Formula, Case, Method, Mean bond length from Hf to the ligand's phenolic O [Å], Mean bond length from Hf to hydroxide [Å], Mean bond length from Hf to water [Å], Number of hydrogen bonds donated to the outer waters, Number of hydrogen bonds accepted from the outer waters
uncharged aqueous species [Hf(C6H4O2)(OH)2(H2O)2], "octahedral, singlet, ligand bound by 2 phenolic O; ligand, in any protonation state: catecholate", B3LYP-D4/C-PCM with 12 explicit outer waters, 2.111, 2.038, 2.234, 4, 6